formula  space group  method  result
RbLiPbI4  P21/m  r²SCAN+rVV10  average Bader volume of Rb 30.8 Å³; average Bader volume of Li 3.8 Å³; average Bader volume of Pb 27.6 Å³; average Bader volume of I 52.9 Å³
CaPtAgAl5  Imm2  DFT (r2SCAN)  absorption cross section per particle volume (C_abs/V) for a small sphere immersed in water, 400 to 700 nm 12 μm²/μm³; absorption cross section per particle volume (C_abs/V) for a small sphere immersed in water, 700 to 1350 nm 5.2 μm²/μm³